K4NaAs2 (R-3m) by HSE06 -> computed band gap 0.35 eV
KTa(PO4)2 (R-3) by r2SCAN -> computed least direct gap 4.34 eV